DFT results

cubic diamond (C), oxygen at a substitutional site complexed with beryllium at a substitutional site (O_C–Be_C), Cs geometry, charge q = -1
functional: RPBE at r²SCAN's lattice
mean distance from O to 2 C neighbours (for the defect's O): 1.464 Å
bond length Be-O (at the defect): 1.615 Å